{"formula": "rhombohedral BiNaSTe", "sg": "R3m, #160", "xc": "PBEsol", "me* [mₑ]": 0.16}
{"formula": "tetragonal AlH5Na2", "sg": "P4/mmm, #123", "xc": "EV93", "me* [mₑ]": 0.48}
{"formula": "tetragonal AlCrLu2O6", "sg": "P4/mmm, #123", "xc": "r2SCAN", "remark": "not the ground state", "me* [mₑ]": 0.48}
{"formula": "orthorhombic CCa2O4", "sg": "Pnma, #62", "case": "at the lattice parameters of Ca2SiO4", "xc": "r2SCAN", "me* [mₑ]": 0.69}
{"formula": "TiSHCl", "sg": "R3m", "case": "+1.6% biaxial strain in the (0001) plane, other dimensions held", "xc": "r2SCAN+D3(BJ)", "me* [mₑ]": 2.07}
{"formula": "triclinic C4H5IN2O", "sg": "P-1, #2", "case": "under 2 GPa pressure", "xc": "PBEsol+D3", "me* [mₑ]": 1.31}
{"formula": "Cs2KIrO6", "sg": "Fm-3m", "xc": "r2SCAN", "me* [mₑ]": 1.21}
{"formula": "orthorhombic MoS3", "sg": "Pnma, #62", "case": "+2.4% equibiaxial strain in (001), other strain components zero", "xc": "non-SCC DFTB+LJ (tight binding)", "remark": "doubtful", "me* [mₑ]": 2.56}